First-principles data

With dielectric-dependent r2SCAN hybrid on r2SCAN geometries, we obtain for Ru substituting for Si at the 90° Shockley partial in Si (Fd-3m, cubic) (Burgers vector 1/6⟨112⟩, line along ⟨110⟩, glide plane (111), core structure: glide set, with the single-period reconstruction, one defect per 15.4 Å of line) (remark: the same calculation in r2SCAN missed its lab check) a dislocation binding energy of the defect with charge 0, positive if attractive of 0.65 eV.
With r2SCAN+rVV10, we obtain for the band of the Si-O stretch of OH bonded to Si (2 modes per cell) at the reacting site before the step Hf-O-H* + SiCl4 → Hf-O-SiCl3* + HCl (earlier: HfCl4 binds at O-H and loses Cl as HCl, then H2O replaces the grafted group's Cl with OH, releasing HCl (three times)) on Q³ α-cristobalite SiO₂(101) surface (4.9 SiOH nm⁻²) (1.6 nm² cell) (remark: not checked against measurements) an absolute IR intensity A per cell (E-field perpendicular to the surface) of 110 km/mol.